When RuO4 adsorbed on (0001) face of beta-Si$_{3}$N$_{4}$ carrying 6.0 silicon-hydrogen bonds and 6.0 NH groups per square nanometre (lateral cell area: 1.50 nm²) is calculated with transition-state theory on optB88-vdW//r2SCAN+rVV10 (remark: not checked against measurements; an electron probably moves on adsorption), the Arrhenius activation energy of molecular desorption (250 °C) is 0.47 eV, the log10 of the rate constant of molecular desorption in s⁻¹ (150 °C) is 9.5, the log10 of the rate constant of molecular desorption in s⁻¹ (250 °C) is 10.6, the log10 of the rate constant of molecular desorption in s⁻¹ (350 °C) is 11.3 and the log10 of the rate constant of molecular desorption in s⁻¹ (450 °C) is 11.8.
We ran HSE06 on r2SCAN+rVV10 geometries on Zn-doped monoclinic ZrO$_{2}$ (P21/c) with Zn on 3.12% of cation sites and charge-compensating vacancies on 1.56% of O sites (σ = 0, single SQS configuration, Zr$_{31}$ZnO$_{63}$) (remark: not checked against measurements) and found that its highest filled level relative to the polar Pca21 phase's (aligned at the anions) is -0.06 eV and its lowest empty level relative to the polar Pca21 phase's (aligned at the anions) is 0.14 eV.
When the reaction Ge2H6(g) → GeH3* + GeH3* (dissociative adsorption) at the two atoms of one dimer (bare Si and bare Si) on 2×1-reconstructed Si(001), otherwise Cl-terminated (2.36 nm² slab cell) is calculated with r2SCAN+rVV10, the Ge-Si distance at the transition state (a bond that the reaction forms, shorter of two) is 2.57 Å, the Ge-Si distance at the transition state (a bond that the reaction forms, longer of two) is 3.39 Å, the Ge-Ge distance at the transition state (a bond that the reaction breaks) is 2.61 Å and the lower bound on the transition state's imaginary frequency is 346 cm-1.
When an O atom (bonded to 1 In, 1 Ga and 1 Zn; 3.21 Å from the defect) at interstitial H (charge -1; as H on metal; nearest metals In at 1.9 Å, In at 2.0 Å, Ga at 3.2 Å, Ga at 3.3 Å and Ga at 3.4 Å) in InGaZnO$_{4}$ (amorphous) is calculated with LAK on r2SCAN geometries (remark: such values missed their lab check; a learned potential made the glass; usually not the lowest form at this charge; includes a lasting rearrangement of the glass), the quadrupole coupling C_Q of ¹⁷O is 4.81 MHz.
When an adatom of Bi on free-standing monolayer 2H-MoSe2 is calculated with HSE (remark: lacks dispersion, which matters here; not checked against measurements), the binding energy of the free neutral atom to the sheet (positive if bound) is 0.07 eV.
When the reaction HfCl4 → HfCl3* + Cl* at a full inhibitor layer of butanethiol (bound by BuSH → C4H9S* + ½ H2; 6.1 per nm²) on bare Co(0001) (1.47 nm² cell) is calculated with rev-vdW-DF2//r2SCAN+rVV10 (remark: not checked against measurements; an inhibitor lifts off the surface, over an unknown barrier; from a constrained structure, not a true saddle; includes a rearrangement of the surface), the transition-state energy (relative to the separated reactants) is 2.23 eV, the activation barrier (from the adsorbed state) is 2.49 eV and the shift of the transition-state energy by the inhibitor (inhibited less uninhibited surface, each at its best site) is 3.97 eV.
When an O atom (bonded to 1 Ga and 3 Zn; 2.73 Å from the defect) at an O vacancy holding one H (charge -1; as H on metal; the missing O was bonded to 1 In and 2 Zn; nearest metals Zn at 1.6 Å, Zn at 1.9 Å, In at 2.0 Å, Zn at 3.0 Å and Zn at 3.1 Å) in amorphous In-Ga-Zn oxide (In:Ga:Zn = 1:1:2) is calculated with LAK on r2SCAN geometries (remark: such values missed their lab check; a learned potential made the glass; it may ionize in a larger cell; metals trap two of the electrons, and in HSE06 such forms are almost never as stable as charge +1), the quadrupole coupling C_Q of ¹⁷O is 2.74 MHz.
When a substrate-free ultrathin film of anatase-type TiO$_{2}$ (parent space group I41/amd, (112) orientation, 6 cation layers) (peroxo groups on both surfaces from 1 additional O per 29 Å² on each) is calculated with PBEsol on r2SCAN+rVV10 geometries (remark: not checked against measurements), the surface energy (mean of both faces, relative to the crystal and free O2 at 0 K) is 0.99 J/m², the energy change from the bare film (per O added as a peroxide, taking up O2, negative if favorable) is 0.203 eV and the magnitude of the difference between its faces' vacuum levels is 0.01 eV.
When the Cl-loss channel forming RuBr⁻ in DEA to gaseous RuClBr is calculated with ωB97M-V//ωB97X-D3(BJ) (remark: not checked against measurements), the thermochemical threshold energy at 0 K is 2.45 eV.
We ran r2SCAN with HSE06 band edges on an Ag-for-Y substitution in C-type yttrium oxide (site 8a, first shell 6 × O at 2.28 Å on average, μ$_{i}$ = μ$_{i}$(elemental)) (remark: not checked against measurements) and found that its formation energy with Fermi level in mid gap is 9.54 eV and its most stable charge with Fermi level in mid gap is -2 e.
We ran r2SCAN+rVV10 on a free-standing (001) film of 2 cation layers cut from monoclinic (P21/c) Hf0.5Zr0.5O2 (Hf and Zr in alternate planes, with 2 × (O replaced by 2 F) on each face per 27 Å² cell) (remark: not checked against measurements) and found that its spacing between cation layers 1 and 2 (counted from the face with the higher vacuum level) is 2.637 Å.
We ran HSE06 on r2SCAN geometries on an O atom (bonded to 2 In and 1 Zn; 3.81 Å from the defect) at an O vacancy holding two H (charge 0; as two H on metals; the missing O was bonded to 2 In and 2 Zn; nearest metals In at 2.1 Å, Zn at 2.2 Å, Zn at 2.3 Å, In at 2.3 Å and Zn at 3.3 Å) in amorphous oxide of In and Zn in the atomic ratio 2:1 (remark: such values missed their lab check; a learned potential made the glass) and found that its quadrupole coupling C_Q of ¹⁷O is 4.56 MHz.
When wurtzite GaN with Li on 4.17% of the cation sites and Ti on 8.33% of the cation sites (stress-free, one quasi-random Ga42Ti4Li2N48 cell) is calculated with r2SCAN+rVV10, the mean Bader charge of Ga is 1.66 e, the mean Bader charge of Ti is 2.05 e, the mean Bader charge of Li is 0.87 e and the mean Bader charge of N is -1.66 e.
When the deposition of TiSi$_{2}$(s) from TiCl$_{4}$(g) and 4 SiH$_{4}$(g), releasing 2 SiCl$_{2}$(g) and 8 H$_{2}$(g) is calculated with rev-vdW-DF2 (remark: this method missed its lab check, putting depositions too far uphill), the electronic reaction energy is 2.32 eV, the reaction free energy with each gas at 1 bar (200 °C) is -0.75 eV, the reaction free energy with each gas at 1 bar (300 °C) is -1.33 eV and the reaction free energy with each gas at 1 bar (400 °C) is -1.92 eV.
We ran transition-state theory on r2SCAN+rVV10 on H2O adsorbed on a full inhibitor layer of 3-hexyne (bound by hexyne → C6H9* + ½ H2; 3.2 per nm²) on bare Ru(0001) (1.57 nm² cell, gas at 10 Pa) (remark: this method missed its lab check on layers' densities and losses) and found that its log10 of the equilibrium fractional coverage by the intact molecule, ignoring reactions (250 °C) is -9.0.
When H$_{2}$O adsorbed on the Al/Sc-terminated Al$_{3}$Sc(111) surface is calculated with detailed balance with unit sticking on rev-vdW-DF2 (remark: this method missed its lab check on binding energies), the log10 of the desorption rate constant in s⁻¹ (200 °C) is 7.3, the log10 of the desorption rate constant in s⁻¹ (300 °C) is 8.5 and the log10 of the desorption rate constant in s⁻¹ (400 °C) is 9.3.